orthorhombic Nb1 O5 V1 (space group Pmn21, no. 31) by MACE-MPA-0+D3(BJ) (machine-learned potential) → highest zone-centre vibration of the computed cell 899.7 cm⁻¹
tetragonal Au1 Bi1 F4 (space group I41/amd, no. 141) by GGA-PBEsol → electron effective mass 1.72 m_e